Simulation summary

When N2Se3O (Cc) is calculated with rev-vdW-DF2 (remark: doubtful), the electron band mass is 2.58 m_0.